DFT results

carbon (C) (space group No. 227), C on an interstitial site at the Frank sessile partial dislocation of interstitial type, Burgers vector 1/3⟨111⟩, line along ⟨110⟩, fault plane (111), core structure: 5/7 ring, with every atom fourfold, one defect per 10.1 Å of line / HSE06 on r²SCAN geometries (remark: not checked against measurements) / ground-state charge of the core-segregated defect with EF at the middle of the band gap 0.00 e / most stable charge state in the bulk with the Fermi level at mid-gap 0.00 e / Fermi level above the bulk VBM at which the defect at the core changes between charge states +2 and +1 0.31 eV / Fermi level above the bulk VBM at which the defect at the core changes between charge states +1 and 0 1.26 eV / Fermi level above the bulk VBM at which the defect at the core changes between charge states 0 and -1 3.54 eV / Fermi level above the bulk VBM at which the defect at the core changes between charge states -1 and -2 4.02 eV
α-alumina (space group No. 167), hafnium at the aluminum position next to silicon at the aluminum position (Hf_Al–Si_Al), charge -1, spin 1/2, about C3 symmetry / DD-PBE0 on HSE06 geometries (remark: this charge is never the stable one) / net unpaired spin on all aluminum atoms combined 0.04 electrons / net unpaired spin on all hafnium atoms combined 0.04 electrons / net unpaired spin on all oxygen atoms combined 0.43 electrons / net unpaired spin on all silicon atoms combined 0.49 electrons
near-interface oxygen vacancy in a-HfO2/a-SiO2, structural model 2, 5.3 Å into the amorphous SiO2 from interface 1, total charge 0, reaction: Si-Si + a free H atom → Si• + H-Si, or a bridge of H / r²SCAN+rVV10 (remark: one path at one site in one model; not checked against measurements) / forward reaction barrier 0.08 eV / activation energy of the reverse reaction 1.83 eV / ΔE = E_final − E_initial -1.74 eV
Si (space group Fd-3m), S on Si's site at the perfect 60° dislocation, Burgers vector 1/2⟨110⟩, line along ⟨110⟩, glide plane (111), core structure: glide set, with a 5/7 ring and its core atoms paired along the line, one defect per 15.4 Å of line / r2SCAN meta-GGA (remark: not checked against measurements) / charge transition level ε(+2/+1) in the bulk, relative to the VBM 0.23 eV / charge transition level ε(+1/0) in the bulk, relative to the VBM 0.58 eV
WSe2 (monolayer), one impact of a neutral 25 eV Ar atom, incident along the normal, on a line that passes 1.12 Å from Se at the top and 1.16 Å from W 1.7 Å below the top, slab at 0 K, at the moment of the greatest force on the projectile / RPBE on r²SCAN geometries (remark: not checked against measurements; one trajectory, not a mean) / potential energy referenced to the undisturbed surface and a distant projectile 12.65 eV
an extra Pd atom in hydrogenated amorphous silicon nitride (SiN:H) with 20% H, charge +2, Fermi level at mid-gap, mean over cells' lowest sites / DD-PBE0 on r²SCAN geometries (remark: not checked against measurements; the glass is a bond-switching model; the guest binds to a flaw of the glass in some cells) / solution energy relative to an isolated Pd atom 0.00 eV
trimolybdenum silicide (Mo3Si) (space group No. 223), tin at the silicon position (Sn_Si) / r2SCAN meta-GGA (remark: not checked against measurements) / solution energy of Sn relative to bulk Sn and bulk Si 1.74 eV
m-hafnium oxide, silicon at the hafnium position next to the lithium interstitial (Si_Hf–Li_i), in its lowest form at each charge / r2SCAN meta-GGA (remark: not checked against measurements) / relaxation volume of the defect with charge -1, electron chemical potential at the VBM 10.7 Å3 / relaxation volume in charge state -1 with the Fermi level at the conduction band minimum 9.9 Å3 / change in formation energy per unit tensile biaxial strain in the (001) plane for charge state -1 with the Fermi level at the valence band maximum -201 meV/% / strain derivative of the defect formation energy under uniaxial tension along [100], charge state -1, Fermi level at the VBM -139 meV/%
rutile (titanium dioxide), aluminum at the titanium position next to the hydrogen interstitial (Al_Ti–H_i), charge +1, spin 1/2, about C1 symmetry, nucleus: O with 2 Ti at 1.85 to 2.06 Å and 1 Al at 1.95 Å, 2.68 Å from the atom with the most spin / r²SCAN on HSE06 geometries (remark: the sign means little, as η is near 1) / electric quadrupole interaction constant eQV_zz/h of O-17 -1.69 MHz
a-Ga-Zn-O (cation ratio Ga:Zn = 2:1), Zn atom (with a share of the trapped electrons; neighbours O at 1.99 and 2.04 Å; nearest metal Zn at 2.38 Å; 2.75 Å from the defect) at interstitial H (charge -1; as a hydroxyl; nearest metals Ga at 2.4 Å, Zn at 2.6 Å, Zn at 2.7 Å, Zn at 3.1 Å and Ga at 3.2 Å) / LAK on r²SCAN geometries (remark: such values missed their lab check; a learned potential made the glass; metals trap two of the electrons) / ⁶⁷Zn quadrupole coupling C_Q (eQV_zz/h) 38.3 MHz / electric field gradient asymmetry parameter 0.39
amorphous phase of In-Ga-Zn-O with 1:2:1 cation stoichiometry, Zn atom (bonded to 3 O; to 4 O without the defect; 1.83 Å from the defect) at an O vacancy (charge 0; the missing O was bonded to 1 In, 1 Ga and 1 Zn; nearest metals Ga at 1.6 Å, Zn at 1.8 Å, In at 2.5 Å, Zn at 3.2 Å and Ga at 3.3 Å) / r2SCAN meta-GGA (remark: not checked against measurements; a learned potential made the glass; with the core hole its sign may differ) / initial-state zinc 1s core-electron binding energy minus its mean value in the film without defects 0.66 eV / defect-induced initial-state shift in the Zn 1s binding energy of the same atom 0.57 eV
an O vacancy with added 2 H near the interface of Al2O3 on GaN(0001), 4.8 Å into the amorphous Al2O3 from interface 1, the Ga face, (0001), of GaN against Al2O3 / HSE06 hybrid DFT (remark: one site in one model; not checked against measurements) / binding energy (positive if bound) relative to 2 separate atoms of interstitial H 5.1 Å into the amorphous Al2O3 (Fermi level at the CBM of GaN) 0.63 eV
ZnInGaO4 (space group R3m), interstitial As, ordered model, charge +3, no free-carrier scattering, 1e20 defects/cm³, averaged over directions / PBEsol (partly with r²SCAN force constants) + T-matrix and Boltzmann transport (remark: the same calculation in r2SCAN missed its lab check on dopants that give free carriers; the defect's scattering is probably a little low; the real, disordered material conducts heat much less well; probably a little high, from the phonon mesh; rough, as an atom is too loosely held to be harmonic) / lattice thermal conductivity suppression (1 − κL/κL,0) at room temperature 47 % / excess thermal resistivity at room temperature 39 m K/kW
elementary step N2H4* → NH2NH* + H* on CH2CHCH2-covered Ru(0001) with 2.9 preadsorbed CH2CHCH2 per nm², 1.02 nm² cell / RPBE//rev-vdW-DF2 (remark: not checked against measurements) / ΔE_rxn (species adsorbed separately) -0.67 eV
wurtzite AlN (space group P63mc), B on Al's site next to interstitial H, charge 0, spin 1/2, about Cs symmetry, nucleus: Al with 4 N at 1.87 to 1.93 Å, 3.1 Å from the atom with the most spin, mean of 2 alike / r²SCAN on HSE06 geometries (remark: this charge is never the stable one) / ²⁷Al quadrupolar coupling constant 2.81 MHz / Voronoi spin population of the atom 0.011 electrons
free-standing (0001) La2O3 slab (hexagonal, P-3m1) comprising 4 cation layers, indexed on a 3.9 × 3.9 × 6.1 Å cell, at -2% biaxial strain, bare / one-shot HSE06 on r²SCAN+rVV10 orbitals and geometries (remark: not checked against measurements; the k-mesh can miss a band edge) / electron affinity (EA) based on the bulk conduction band edge, averaged over the top and bottom surfaces 1.18 eV
cubic BAs (space group F-43m), Li on B's site / HSE06 hybrid DFT / (+1/-1) charge transition level above the VBM 0.34 eV / (+1/-1) charge transition level below the CBM 1.48 eV / (-1/-2) charge transition level above the VBM 0.85 eV / (-1/-2) charge transition level below the CBM 0.98 eV
amorphous phase of In-Ga-Zn-O with 1:1:4 cation stoichiometry, Zn atom (bonded to 5 O at 1.91 to 2.19 Å), defect-free, quenched sample 6 / r2SCAN meta-GGA (remark: such values missed their lab check; a learned potential made the glass; the sign means little, as η is near 1) / ⁶⁷Zn quadrupole coupling C_Q (eQV_zz/h) 22.1 MHz / electric field gradient asymmetry parameter 0.92
gallium antimonide (GaSb), antimony-site vacancy next to the hydrogen interstitial (V_Sb–H_i), charge 0, atom: Ga with 3 Sb at 2.61 Å, 3.1 Å from the defect / r²SCAN ΔSCF (remark: such values missed their lab check, which had only other elements; one k-point can split like atoms by about 0.3 eV; less sure, as charge may have moved towards the hole) / change in gallium 2p binding energy from its perfect-crystal value 0.29 eV / final-state relaxation contribution to the Ga 2p BE shift from the perfect-lattice value -0.19 eV
Ge(110), H-capped at every top Ge atom, with Br in place of 0.7 H per nm², 1.36 nm² cell / r²SCAN+rVV10 / average Bader charge on added Br atoms coordinated to 1 Ge -0.49 e / d(Br-Ge), mean for added Br bonded to 1 Ge 2.362 Å
(0001)-oriented beta-Si3N4 with surface concentrations of 6.0 NH2/nm2 and 6.0 NH/nm2, reaction N-Zr(C5H5)(NH2)(NMe2)* + NH3 → N-Zr(C5H5)(NH2)2* + HNMe2 (co-reactant's ligand exchange; following N-H* + ZrCp(NMe2)3 → N-Zr(C5H5)(NMe2)2* + HNMe2 and then N-Zr(C5H5)(NMe2)2* + NH3 → N-Zr(C5H5)(NH2)(NMe2)* + HNMe2; the grafted Zr is bonded to one NH of the surface), 1.50 nm² cell / r²SCAN+rVV10 / E_HOMO (slab, vs. vacuum, before reaction) -4.47 eV / E_LUMO − E_vac of the slab before reaction -0.78 eV / Δμ⊥ per cell (TS minus unreacted surface, positive toward vacuum) 0.13 e Å / net Hirshfeld charge on the reacting Zr centre at the saddle point 0.95 e
the reaction TaCl* → Ta* + Cl* on Al-terminated Al3Ta(110) precovered with 8.6 C per nm², 1.4 nm² cell / rev-vdW-DF2 (remark: this method missed its lab check on clean surfaces' barriers; the layer has a lower arrangement that the search missed; the saddle has no imaginary mode on a rigid slab; the surface itself rearranges; may include a further rebuilding of the surface) / ΔΔE_TS (covered − clean, each vs. gas phase) -2.72 eV
the reaction SiCl3I* → SiCl3* + I* on Si-terminated Mo5Si3(110) / rev-vdW-DF2 (remark: not checked against measurements) / ΔE_rxn (species adsorbed separately) -1.89 eV
near-interface Ga_As in an Al2O3/GaAs(001) stack with an As-terminated GaAs surface, 1.5 Å into the GaAs from interface 2, the lower As-terminated (001) face of GaAs against Al2O3, at a site bonded to 1 Al + 1 As + 2 Ga / HSE06 hybrid DFT (remark: one site in one model; includes a wider rearrangement of the stack; not converged with the cell's size; this method missed its lab check) / (+2/0) charge transition level above the VBM of GaAs 0.35 eV / trap depth below the GaAs conduction band edge, +2/0 transition 0.90 eV / Et − Ev (+2/0), a-Al2O3 4.00 eV / EC − Et (+2/0, a-Al2O3) 1.44 eV
amorphous In-Ga-Zn oxide (In:Ga:Zn = 2:1:2), O atom (bonded to 3 In and 1 Zn; 3.92 Å from the defect) at an O vacancy (charge 0; the missing O was bonded to 2 Ga and 1 Zn; nearest metals Ga at 1.3 Å, Zn at 1.9 Å, Ga at 2.7 Å, Zn at 2.8 Å and In at 3.4 Å) / LAK on r²SCAN geometries (remark: such values missed their lab check; a learned potential made the glass; includes a lasting rearrangement of the glass) / C_Q(¹⁷O) -1.74 MHz
clean Si(001)-2×1, with one As atom just under the site, reaction SiH2Cl2(g) → SiHCl2* + H* (dissociative adsorption) at the two atoms of one dimer (bare Si and bare Si), 2.36 nm² cell / RPBE//r²SCAN+rVV10 (remark: r2SCAN+rVV10 missed its lab check on barriers) / transition-state energy relative to the adsorbed state 0.19 eV
the reactant complex of the gas-phase protolysis Ta(CH3)3Cl2 + CH3OH → Ta(CH3O)(CH3)3Cl + HCl, singlet / PBE0-D3(BJ)//ωB97X-D3(BJ) (remark: not checked against measurements) / H_rel (298 K, separated reactants as zero) -25.6 kJ mol⁻¹
surface reaction SiH2F_ads → SiHF_ads + H_ads on NiSi(010) terminated by both Ni and Si atoms (axis convention b < a < c) / harmonic transition-state theory on rev-vdW-DF2 (remark: this method missed its lab check on barriers; the saddle has no imaginary mode on a rigid slab; the barrier may be too low, as DFT didn't follow the whole path) / log10 of the backward rate constant in site⁻¹ s⁻¹ at 300 °C and unit coverages 6.7
elementary step Co(CH2CHCH2)(CO)3* → Co(CH2CHCH)(CO)3* + H* on the Si termination of CoSi2(111) at 8.1 nm⁻² Cl precoverage, 1.49 nm² cell / r²SCAN+rVV10//rev-vdW-DF2 (remark: the same calculation in rev-vdW-DF2 missed its lab check on clean surfaces' barriers; the barrier may be too high, as the path starts above the reactants' lowest state; the layer rearranges into a higher form than its reference, and a lower one may exist; it binds differently on the clean surface) / ΔΔE_TS (covered − clean, each vs. gas phase) 2.70 eV
H2O2(ads) → OOH(ads) + H(ads) on acetylacetonate-covered Mo(110) (2.3 ligands/nm²), 1.75 nm² cell, acac: acetylacetonate / rev-vdW-DF2 (remark: this method missed its lab check on clean surfaces' barriers; the layer has a lower arrangement that the search missed; only an estimate, as no saddle converged; a reactant or product has no intact minimum) / apparent activation energy relative to the gas-phase reactant -0.36 eV
GeSe2 glass, one N2 molecule, at one cell's bottleneck, centred 2.51 Å from the nearest atom of the undisturbed glass, closest contact N to Se 3.03 Å / rev-vdW-DF2 on r²SCAN+rVV10 geometries (remark: not checked against measurements; a learned potential made the glass; the top is approximate, as no saddle converged) / percolation barrier for permeation through the glass, measured from the free gas 0.51 eV / bottleneck energy of the easiest diffusion path through the glass, relative to the most stable site 0.75 eV
magnesium oxide (MgO), boron at the magnesium position next to titanium at the magnesium position (B_Mg–Ti_Mg), charge 0, spin 3/2, about C1 symmetry, nucleus: Ti with 6 O at 2.08 to 2.26 Å, part of the defect and with the most spin / r²SCAN on HSE06 geometries (remark: not checked against measurements; a state with opposed spins is lower; the ground state is unsure) / nuclear quadrupole coupling constant CQ of ⁴⁷Ti -22.6 MHz